Computed values

NbCuIn2 intermetallic [P4/mmm, tetragonal] by HSE06 => formation energy -0.05 eV/atom
CsIF6 (cesium hexafluoroiodate(V)) [R-3m, rhombohedral] by HSE06 => formation energy -1.91 eV/atom
VCrIr3Fe3 [P-6m2] by optB88-vdW (remark: doubtful: it includes the strain energy of another functional's geometry) => formation energy -0.20 eV/atom
Nb4CN3 [Pmm2] by mBEEF => formation energy -0.98 eV/atom
LaTlSSe [P-6m2, hexagonal] by SevenNet-l3i5 (machine-learned potential) => formation energy -1.49 eV/atom
SiSnGe2O8 [Imm2] by PBEsol => formation energy -1.93 eV/atom
Y6Pd2LiAg3 [I4mm] by BLYP (remark: doubtful: it includes the strain energy of another functional's geometry) => formation energy -0.52 eV/atom
potassium lithium beryllium antimonide (KLiBe2Sb2) [P-3m1, trigonal] by r2SCAN => formation energy -0.32 eV/atom
indium gallium aluminum arsenide (In2GaAlAs4) [Cm, monoclinic] by LDA (remark: doubtful: it includes the strain energy of another functional's geometry) => formation energy -0.26 eV/atom
lanthanum indium germanide (La2InGe) [P4/mmm, tetragonal] by HSE06 => formation energy -0.71 eV/atom
Sc3InAl2N6 [Pmmm] by HSE06 => formation energy -1.34 eV/atom
cadmium zinc telluride (Cd4ZnTe5) [R3m, rhombohedral] by MACE-MPA-0+D3(BJ) (machine-learned potential) => formation energy -0.35 eV/atom
Ta2Ni4Al3Ge3 [I4/mmm] by SCAN+rVV10 => formation energy -0.38 eV/atom
W4S5Se3 [P3m1, trigonal] by rVV10 => formation energy -0.72 eV/atom
CuGeAsSe [R3m, rhombohedral] by PET-MAD-S 1.6 (machine-learned potential) => formation energy -0.19 eV/atom
GaAl2B2As5 [R3m] by PET-OMat-S (machine-learned potential) => formation energy -0.07 eV/atom
TiZnRhGa [I-4m2] by PBEsol => formation energy -0.54 eV/atom
magnesium lanthanum hafnium oxide (MgLa2HfO6) [C2/m, monoclinic] by r2SCAN => formation energy -3.62 eV/atom
Mg2CuPt3Zn6 intermetallic [Imm2, orthorhombic] by r²SCAN+SOC => formation energy -0.42 eV/atom
TiNb3C2P2 [P3m1, trigonal] by HSE06 => formation energy -1.04 eV/atom
Ti2Pt2S7Te [Cm] by r2SCAN => formation energy -0.91 eV/atom
TiCu2 intermetallic [P6/mmm, hexagonal] by PBEsol => formation energy -0.12 eV/atom
HfZnGa2 [P4/mmm] by AM05 => formation energy -0.45 eV/atom
lanthanum copper silicide (La2Cu3Si) [Pmm2, orthorhombic] by N12 => formation energy -0.39 eV/atom